DFT results

| Compound | Space group | Functional | net magnetic moment μ [μ_B/atom] |
|---|---|---|---|
| Ca2FeNiH6 | Fm-3m | DFT (r2SCAN) | 0.00 |
| V2SiS4 | Fd-3m | r2SCAN+rVV10 | 0.00 |
| Mn2Ge | P-3m1 | DFT (r2SCAN) | 0.00 |
| CuNOF6 | C2 | r2SCAN+U+rVV10 | 0.00 |